Computed values

Al2 Ga2 N1 P3 (P1), neutral gallium vacancy defect (VGa) (next to 1 N), 32-atom cell, from the pure elements by GGA-PBEsol => ΔEf 3.07 eV
Al3 Mg3 Rh1 Si2 (P-62m), (10-10) facet, 5.8 Å film by r2SCAN meta-GGA => WF 4.29 eV
Ca2 O4 Pt1 (Pbam), (1 0 0) facet, 8.6 Å film by r²SCAN+rVV10 => E_surf 2.23 J/m²
Au1 Ga1 S2 (R-3m), oxygen atom occupying a sulfur lattice site (OS), 1 in 14 by HSE06 hybrid DFT => substitution energy -0.58 eV
Al2 Ga4 N3 P3 (R3), neutral gallium vacancy defect (VGa) (next to 3 N and 1 P), 24-atom cell by HSE06 hybrid DFT => total magnetization of the cell 1 μB, largest atomic spin magnetic moment 0.253 μB
Ir2 La6 Rh1 Ru1 (R3), zirconium atom occupying a lanthanum lattice site (ZrLa) (site 2 of 2), 1 in 18 by r2SCAN meta-GGA => density of states within about 0.4 eV of the Fermi energy 0.558 states/eV per atom
Bi1 S1 Te1 (C2/m), (0 0 1) facet, 5.6 Å film by GGA-PBEsol => valence band maximum below the vacuum level 4.37 eV
Co1 Ga2 Mn1 (I4/mmm), aluminum atom occupying a gallium lattice site (AlGa), 1 in 16 by r2SCAN meta-GGA (remark: doubtful: it relaxed to a cell whose proportions differ from the given one's by over 8%) => substitution energy -0.33 eV